Formula  Symmetry  System  Method  Remark  Result  experiment
W  -  (110) film, about 11 Å thick, with Nb for the outermost W  PBE  -  work function Φ 4.56 eV  -
TiPtSe₂Te₂  Pm, monoclinic  neutral Ti self-interstitial, 24-atom cell, chemical potentials of the pure elements  MACE-MPA-0 (machine-learned potential)  doubtful: it includes the strain energy of another functional's geometry  energy of formation -1.06 eV  -
WMo3  Cmmm  (010) surface, 4.5 Å film  PW91  doubtful  near-Fermi-level density of states (DOS, window half-width ≈ 0.2 eV) 1.147 states/eV per atom  -
BaSnS₂  -  thin (010)-oriented layer, ~12 Å thick, outermost Ba replaced by Ca  HSE06@PBE  -  valence band maximum below the vacuum level 4.72 eV  -
Au₃AgIn  P3m1, trigonal  Zn-on-In substitution, 1-in-6 replacement  PBE  doubtful  near-Fermi-level density of states (DOS, window half-width ≈ 0.4 eV) 0.304 states/eV per atom  -
HfSnSi₂O₈  P1, triclinic  -  vdW-DF  -  excess enthalpy over a mechanical mixture of C2 HfSi₃O₈ and C2 HfSn₃O₈ 3.076 meV per atom  -
plumbous bromide (PbBr₂)  Pnma, orthorhombic  ultrathin sheet, 1 ML  rev-vdW-DF2  -  electron affinity χ 4.40 eV  -
cubic disilver oxide  -  F-on-O substitution, 25% F doping  PBE  -  mean distance between the dopant and its 4 nearest neighbours 2.409 Å; relative change in mean atomic volume -6.464 %  -
W3MoTe8  P-6m2  As substituting for Te (site 1 of 4), 12.5% As  r²SCAN+rVV10  -  mean distance between the dopant and its 3 nearest neighbours 2.504 Å  -
lithium zinc chloride (Li₂ZnCl₄)  I4₁/amd, tetragonal  Te-on-Cl substitution, 1-in-16 replacement  PBEsol  doubtful  M_tot per cell 0.333 Bohr magnetons; largest single-site spin moment (m_max) 0.119 Bohr magnetons  -
rock-salt zirconium(III) nitride  Fm3̄m, cubic  (110) face, 8.0-Å-thick slab  LDA  -  work function Φ 3.29 eV  ZrN (Fm-3m): work function = 3.9 eV
Ga2Al2NP3  Pm  -  GFN1-xTB (tight binding)  -  average volume per atom 19.7 Å^3/atom  -
CdHgSTe  P3m1, trigonal  -  r²SCAN+D3(BJ)  -  computed energy gap 0.00 eV  -
Mo₂PAs₃  Cm, monoclinic  Sn-on-P substitution, 1-in-6 replacement  PBEsol  -  near-Fermi-level density of states (DOS, window half-width ≈ 0.4 eV) 0.360 states/eV per atom  -
zinc silicon nitride (ZnSiN₂)  R3̄m, rhombohedral  (112̄0) face, 8.5-Å-thick slab  HSE06@PBE  -  valence band maximum below the vacuum level 6.19 eV  -
ScGaAlInO6  R3  -  r²SCAN+rVV10  -  computed largest spacing between adjacent energy levels near the Fermi level 3.892 eV; computed HOMO-LUMO gap 3.892 eV  -
Al₄Zr₂C₅  R3̄m, rhombohedral  Cd-on-Al substitution (site 2 of 2), 8.33% Cd doping  AM05  -  near-Fermi-level density of states (DOS, window half-width ≈ 0.4 eV) 0.194 states/eV per atom  -
ScAlN₂  P3m1, trigonal  neutral Sc self-interstitial, 36-atom cell, chemical potentials of the pure elements  PBE  -  energy of formation 4.20 eV  -
TiSSe  -  neutral Se monovacancy in a sheet, 36-site supercell  HSE06  doubtful  valence band maximum below the vacuum level 5.55 eV  -
LaScSb  I4/mmm, tetragonal  -  PBE  -  computed energy gap 0.00 eV  -
GeSc₂Sb₂Te₇  P3m1, trigonal  As-on-Te substitution (site 3 of 7), 1-in-21 replacement  r2SCAN  doubtful: it includes the strain energy of another functional's geometry  substitution energy 1.71 eV  -
TaMoS₃Te  P3m1, trigonal  vanadium-on-Ta substitution, 1-in-4 replacement  PBE+D3(BJ)  -  near-Fermi-level density of states (DOS, window half-width ≈ 0.4 eV) 0.377 states/eV per atom; electron spin polarization in an energy window around EF -9.34 %; M_tot per cell 1.339 Bohr magnetons; largest single-site spin moment (m_max) 0.790 Bohr magnetons  -
RuCuAl₄  P4/nmm, tetragonal  (100) face, 4.1-Å-thick slab  r²SCAN+SOC  -  work function Φ 4.44 eV  -
Ga₂AsSb  P3m1, trigonal  (112̄0) face, 4.2-Å-thick slab  r²SCAN+D3(BJ)-ATM  -  valence band maximum below the vacuum level 5.50 eV  -